Computed values

| crystal | space group | system | functional | remark | result |
|---|---|---|---|---|---|
| interstitial Ru in amorphous SiOCN containing 11% H | - | charge state q = 0, lowest-energy site per supercell, averaged over supercells | DD-PBE0 on r²SCAN geometries | not checked against measurements; the glass is a bond-switching model | solution energy relative to a free Ru atom -2.31 eV |
| titanium diboride | P6/mmm | O_i, preferred site, O with 1 B nearest neighbors, H2O as O source and H2 as by-product | RPBE on rescaled r²SCAN geometries | not checked against measurements | solution energy E_sol excluding zero-point energy 5.15 eV; zero-point-corrected dissolution energy (zero-point term from r²SCAN) 4.99 eV |
| Al3Sc | Pm-3m | Rh on Sc's site, rich limits set by the pure elements or spontaneous vacancies, ignoring other compounds | RPBE on r²SCAN geometries | not checked against measurements | heat of solution of bulk rhodium at the Al-rich limit -1.05 eV; heat of solution of bulk rhodium at the Sc-rich limit 0.70 eV |
| Tl-atom interstitial in amorphous SiCN:H film material with hydrogen concentration of 39 at.% | - | charge q = +1, E_F − E_VBM = E_g/2, mean of the per-cell minimum-energy sites | DD-PBE0 on r²SCAN geometries | not checked against measurements; the glass is a bond-switching model; the glass settled further in some cells | solution energy relative to a free Tl atom -0.88 eV |
| Mo atom dissolved interstitially in amorphous Al2O3 | - | charge q = +4, E_F − E_VBM = E_g/2, mean of the per-cell minimum-energy sites | DD-PBE0 on r²SCAN geometries | not checked against measurements; a learned potential made the glass | solution energy relative to a free Mo atom -3.63 eV |
| titanium trialuminide | I4/mmm | Na_Ti | optB86b-vdW on r²SCAN geometries | not checked against measurements | E_sol(Na), μ_Na = E_bulk(Na), μ_Ti = E_bulk(Ti) 2.75 eV |
| one excess In atom in amorphous carbon hydrogenated to 36 at.% H | - | charge q = +1, E_F − E_VBM = E_g/2, mean of the per-cell minimum-energy sites | HSE06 on r²SCAN geometries | not checked against measurements; the glass is a bond-switching model | solution energy relative to a free In atom -0.25 eV |
| Zn atom dissolved interstitially in amorphous In2O3 | - | charge q = +2, E_F − E_VBM = E_g/2, mean of the per-cell minimum-energy sites | HSE06 on r²SCAN geometries | not checked against measurements; a learned potential made the glass | solution energy relative to a free Zn atom -4.47 eV |
| platinum | Fm-3m | O_i, preferred site, O with 4 Pt nearest neighbors, H2O as O source and H2 as by-product | PBEsol on rescaled r²SCAN geometries | the same calculation in r2SCAN missed its lab check on heats of solution; run without spin, though r2SCAN would give the crystal moments | solution energy E_sol excluding zero-point energy 4.30 eV; zero-point-corrected dissolution energy (zero-point term from r²SCAN) 4.09 eV |
| zirconium diboride | P6/mmm | Cu_Zr, chemical potentials bounded by the elemental phases or spontaneous vacancy formation, competing compounds not considered | RPBE on r²SCAN geometries | not checked against measurements; may not be converged with the cell's size | heat of solution of bulk copper at the Zr-rich limit 4.70 eV; heat of solution of bulk copper at the B-rich limit 1.71 eV |
| Be atom dissolved interstitially in amorphous Ti42C17N41 | - | atom relaxed after insertion at the largest voids, unweighted mean over sites | r2SCAN meta-GGA | not checked against measurements; a learned potential made the glass | E_sol vs. bulk Be -0.56 eV |
| an extra Na atom in amorphous Al2SiO5 | - | charge +1, Fermi level at mid-gap, mean over cells' lowest sites | r²SCAN+rVV10 on r²SCAN geometries | not checked against measurements; a learned potential made the glass | E_sol vs. bulk Na -2.52 eV; solution energy relative to a free Na atom -3.65 eV |